| Compound | Case | Functional | Remark | Log10 of the rate constant of crossing the barrier in s⁻¹ (from the adsorbed state, 800 °C) | Log10 of the rate constant of crossing the barrier in s⁻¹ (from the adsorbed state, 1000 °C) |
|---|---|---|---|---|---|
| clean Si(001)-2×1 | reaction Ge2H6(g) → Ge2H5* + H* (dissociative adsorption) at the two atoms of one dimer (bare Si and bare Si), 2.36 nm² cell | transition-state theory on rev-vdW-DF2//r2SCAN+rVV10 | r2SCAN+rVV10 missed its lab check on barriers | 10.6 | 10.8 |